orthorhombic HfZrSi2O8 (space group Imm2) was studied in PBE (remark: doubtful: it includes the strain energy of another functional's geometry), where its formation energy equals -2.81 eV per atom.